Ca2Pd4Sn3Sb in P-4m2; DFT (r2SCAN); intensity reflection coefficient at 450 nm 37 %; intensity reflection coefficient at 550 nm 63 %; intensity reflection coefficient at 633 nm 68 %; intensity reflection coefficient at 650 nm 69 %
La4BiSeS2 in P2/m, monoclinic; r2SCAN+rVV10; intensity reflection coefficient at 450 nm 28 %; intensity reflection coefficient at 550 nm 25 %; intensity reflection coefficient at 633 nm 20 %; intensity reflection coefficient at 650 nm 20 %
SrGa3 in P63/mmc, hexagonal; DFT (r2SCAN); intensity reflection coefficient at 450 nm 56 %; intensity reflection coefficient at 550 nm 63 %; intensity reflection coefficient at 633 nm 58 %; intensity reflection coefficient at 650 nm 57 %
TaV2Ga2 in C2/m, monoclinic; DFT (r2SCAN); intensity reflection coefficient at 450 nm 52 %; intensity reflection coefficient at 550 nm 52 %; intensity reflection coefficient at 633 nm 55 %; intensity reflection coefficient at 650 nm 55 %